Computed values

1. the aqueous cleavage of the Si-N bond of Si(CH3)(OH)2-NHSiH3 (a cluster model of SiCN) by F⁻, 3 further explicit waters, etchant at 1 mol/L, associative path: DLPNO-CCSD(T)/CBS//B3LYP-D4 plus ωB97M-V/SMD solvation (remark: this method missed its lab check; the change with temperature is unreliable; ωB97M-V's Si-N barriers are far below those from measured etch rates) log10 of the reaction rate per bond in 1/s from the Eyring equation at 80 °C with 1 M etchant -1.1
2. aqueous reaction in which water, with the help of ethane-1,2-diamine, splits the Si–C bond of SiF<sub>3</sub>–CH<sub>3</sub> (a cluster model of a low-dielectric-constant organosilicate), with 3 extra explicit water molecules and 1 M etchant, via an associative route: PBE0-D3(BJ)/SMD//B3LYP-D4 (remark: this method missed its lab check; the change with temperature is unreliable) log10 of the reaction rate per bond in 1/s from the Eyring equation at 80 °C with 1 M etchant -7.7
3. aqueous Sn(OH)<sub>3</sub>-OSn(OH)<sub>3</sub> + HF reaction (Sn–O cleavage, SnO<sub>2</sub> cluster model), 1 further explicit water, etchant at 1 mol/L, a path on which the metal first binds the new group: PBE0-D3(BJ)/SMD//B3LYP-D4 (remark: this method missed its lab check; the change with temperature is unreliable; the metal has fewer neighbors than in many solids, so may react far more easily than its film; the metal may hold too few waters; ωB97M-V's barriers on metals are below measured ones; forms with a further bridge, which can be much lower, were left out) log10 of the reaction rate per bond in 1/s from the Eyring equation at 80 °C with 1 M etchant 5.7
4. aqueous cleavage of the In-O bond of In(OH)2(H2O)-OGa(OH)2(H2O) (a cluster model of an oxide of In, Ga, Zn or Sn, such as IGZO or ITO) by HCl, extra explicit H2O: 3, etchant: 1 mol/L, preassociated, pathway: metal binds incoming ligand first: LC-ωPBE-D3(BJ)/SMD//B3LYP-D4 (remark: this method missed its lab check; the change with temperature is unreliable; the metal has fewer neighbors than in many solids, so may react far more easily than its film; the metal may hold too few waters; ωB97M-V's barriers on metals are below measured ones; forms with a further bridge, which can be much lower, were left out) log10 of the pseudo-first-order Eyring rate constant per bond in s⁻¹ at 80 °C and 1 mol/L preassociated etchant 6.8
5. aqueous Ga(OH)<sub>2</sub>(H<sub>2</sub>O)-NHGa(OH)<sub>2</sub>(H<sub>2</sub>O) + HF reaction (Ga–N cleavage, GaN cluster model), 1 M etchant, 3 more waters treated explicitly, bond from the metal to the incoming group forms first: r²SCAN-D4/SMD//B3LYP-D4 (remark: this method missed its lab check; the change with temperature is unreliable; the metal has fewer neighbors than in many solids, so may react far more easily than its film; the metal may hold too few waters; ωB97M-V's barriers on metals are below measured ones; forms with a further bridge, which can be much lower, were left out) log10 of the reaction rate per bond in 1/s from the Eyring equation at 80 °C with 1 M etchant 5.3
6. Si-Si bond scission by OH⁻(aq) across the SiH-Si dimer of the H-passivated Si9 cage cut from Si(100) to model silicon, with 3 extra explicit water molecules and 1 M etchant, via an associative route: ωB97M-V/C-PCM//B3LYP-D4 (remark: this method missed its lab check; the change with temperature is unreliable) log10 of the reaction rate per bond in 1/s from the Eyring equation at 80 °C with 1 M etchant 4.9
7. aqueous cleavage of the Ge-F bond of [GeF5-F]²⁻ by water (helped by HF), 3 extra explicit H2O, [etchant] = 1 M, dissociative mechanism: PBE0-D3(BJ)/SMD//B3LYP-D4 (remark: this method missed its lab check; the change with temperature is unreliable; continuum solvation is poor at so high a charge) log10 of the reaction rate per bond in 1/s from the Eyring equation at 80 °C with 1 M etchant -0.2
8. Si–C bond oxidation by H<sub>2</sub>SO<sub>5</sub> in aqueous solution for the Si(OH)<sub>3</sub>-CH<sub>3</sub> cluster model of low-k organosilicate glass, 3 extra explicit H2O, preassociated etchant at 1 mol/L, multistep oxidation: PBE0-D3(BJ)/SMD//B3LYP-D4 (remark: this method missed its lab check; the change with temperature is unreliable) log10 of the pseudo-first-order Eyring rate constant per bond in s⁻¹ at 80 °C and 1 mol/L preassociated etchant -9.2, log10 of the pseudo-first-order Eyring rate constant per bond in s⁻¹ at 130 °C and 1 mol/L preassociated etchant -7.8
9. OH⁻-mediated Si–N bond scission in the SiCN model cluster Si(NH<sub>2</sub>)<sub>3</sub>-N(CH<sub>3</sub>)<sub>2</sub> in water, with 3 extra explicit water molecules and 1 M etchant, via an associative route: r²SCAN-D4/SMD//B3LYP-D4 (remark: this method missed its lab check; the change with temperature is unreliable; ωB97M-V's Si-N barriers are far below those from measured etch rates) log10 of the reaction rate per bond in 1/s from the Eyring equation at 80 °C with 1 M etchant 2.5
10. OH⁻-mediated Ge–O bond scission in the GeO<sub>2</sub> model cluster Ge(OH)<sub>3</sub>-OGeH<sub>3</sub> in water, with 3 extra explicit water molecules and 1 M etchant, via an associative route: PBE0-D3(BJ)/SMD//B3LYP-D4 (remark: this method missed its lab check; the change with temperature is unreliable) log10 of the reaction rate per bond in 1/s from the Eyring equation at 80 °C with 1 M etchant 6.5
11. aqueous cleavage of the Si-Br bond of Si(SiH3)3-Br (a cluster model of silicon after a halogen's etch) by water (helped by F⁻), with 3 extra explicit water molecules and 1 M etchant, via an associative route: PBE0-D3(BJ)/SMD//B3LYP-D4 (remark: this method missed its lab check; the change with temperature is unreliable; rough, as its top isn't a saddle) log10 of the reaction rate per bond in 1/s from the Eyring equation at 80 °C with 1 M etchant 6.6
12. aqueous-phase Si–F scission of Si(OH)<sub>3</sub>-F by H<sub>3</sub>PO<sub>4</sub>, with 3 extra explicit water molecules and 1 M etchant, via an associative route: r²SCAN-D4/SMD//B3LYP-D4 (remark: this method missed its lab check; the change with temperature is unreliable) log10 of the reaction rate per bond in 1/s from the Eyring equation at 80 °C with 1 M etchant 2.5, log10 of the reaction rate per bond in 1/s from the Eyring equation at 160 °C with 1 M etchant 2.3
13. Si–O scission (cluster: Si(CH<sub>3</sub>)<sub>2</sub>(OH)-OH, model for: low-k SiCOH, etchant: aq. HF with H<sub>3</sub>O⁺), explicit solvation by 3 extra waters, 1 molar etchant in preassociated form, direct channel, not via an adduct: r²SCAN-D4/SMD//B3LYP-D4 (remark: this method missed its lab check; the change with temperature is unreliable) log10 of the pseudo-first-order Eyring rate constant per bond in s⁻¹ at 80 °C and 1 mol/L preassociated etchant 3.0
14. aqueous cleavage of the B-O bond of B(OH)2-OSi(OH)3 (a cluster model of borosilicate glass) by OH⁻ with N(CH3)4⁺, associative mechanism, 3 additional explicit waters, preformed etchant complex at 1 mol/L: r²SCAN-D4/SMD//B3LYP-D4 (remark: this method missed its lab check; the change with temperature is unreliable) log10 of the pseudo-first-order Eyring rate constant per bond in s⁻¹ at 80 °C and 1 mol/L preassociated etchant 7.5
15. aqueous Si(OSiH<sub>3</sub>)F<sub>2</sub>-OSiH<sub>3</sub> + HF reaction (Si–O cleavage, SiO<sub>2</sub> cluster model), with 6 extra explicit water molecules and 1 M etchant, via an associative route: LC-ωPBE-D3(BJ)/SMD//B3LYP-D4 (remark: this method missed its lab check; the change with temperature is unreliable) log10 of the reaction rate per bond in 1/s from the Eyring equation at 80 °C with 1 M etchant 4.2
16. Mo–O bond-breaking reaction of the MoO<sub>3</sub> model cluster MoO<sub>2</sub>(OH)-OMoO<sub>2</sub>OH with AcOH in water, 1 M etchant, 3 more waters treated explicitly, bond from the metal to the incoming group forms first: ωB97M-V/C-PCM//B3LYP-D4 (remark: this method missed its lab check; the change with temperature is unreliable; rough, as its top isn't a saddle; B3LYP-D4 and ωB97M-V disagree, so the saddle may be misplaced; the metal has fewer neighbors than in many solids, so may react far more easily than its film; the metal may hold too few waters; ωB97M-V's barriers on metals are below measured ones; forms with a further bridge, which can be much lower, were left out) log10 of the reaction rate per bond in 1/s from the Eyring equation at 80 °C with 1 M etchant -1.6